{"formula": "low-density amorphous structure of InGaZnO4 at 5.53 grams per cubic centimetre", "case": "O atom (bonded to 1 Ga and 2 Zn; 2.64 Å from the defect) at an O vacancy with one H 2.2 Å away (charge -1; as H on metal; the missing O was bonded to 2 In and 1 Ga; the metals nearest to the vacant site are In at 1.4 Å, In at 1.9 Å, Ga at 2.9 Å, Zn at 3.0 Å and Ga at 3.1 Å)", "xc": "LAK on r²SCAN geometries", "remark": "such values missed their lab check; a learned potential made the glass; it may ionize in a larger cell; metals trap two of the electrons, and in HSE06 such forms are almost never as stable as charge +1", "quadrupole coupling C_Q of ¹⁷O [MHz]": 4.73}